- TiV₅Pd₂ (P4̄m2), scandium-for-titanium substitution, 1/4 substitution: r²SCAN-L (remark: doubtful: it includes the strain energy of another functional's geometry) ΔE_sub 0.65 eV